Task: estimate the r2SCAN result for Zn3Pt2Hf (P6/mmm).
Answer: real part of the dielectric constant at a wavelength of 633 nm -7.3 and optical dielectric constant (imaginary part, 633 nm) 15